Compound & Theory & Nickel-nitrogen distance in the activated complex (bond being broken) [Å] & Magnitude of the imaginary vibrational wavenumber at the saddle point, slab kept rigid [cm^-1] & q_Bader(ads) at the TS [e] & ΔZPE‡ (forward) [eV] \\
\hline
reaction Ni(CH3N(CH3)CHCH(CH3)O)* → Ni* + CH3N(CH3)CHCH(CH3)O* on Ni/Si-terminated NiSi(111) & rev-vdW-DF2 & 2.83 & 241 & -1.02 & -0.07 \\